Calculated properties

crystal & case & method & remark & transition-state interatomic distance of the H–Si bond made in the reaction [angstrom] & transition-state interatomic distance of the Si–H bond broken in the reaction [angstrom] & lower bound on the imaginary vibrational wavenumber of the transition state [cm^-1] \\
\hline
otherwise clean Si(001)-2×1, strained by +1.5% in its plane & reaction SiH2* → SiH* + H* (decomposition of an adsorbed fragment; the group's H moves to a surface Si atom that is bonded to its site) bridging neighbouring atoms of two dimers in one row (Si and Si), 2.44 nm² cell & r2SCAN+rVV10 & a bare dimer is flat rather than buckled in some state; on this stretched face a flat dimer may be lower & 1.71 & 1.82 & 668 \\